Computed values

Q: What does r²SCAN give for Ca3PtSi3 (space group C2/m)?
A: The field gradient Vzz (Pt) is 23.7 ×10²¹ V/m² and the field gradient's asymmetry (Pt) is 0.22.

Task: estimate the r²SCAN result for AgAu2Sc2Zn3 (space group P-4m2).
Answer: field gradient Vzz (Ag) 0.03 ×10²¹ V/m²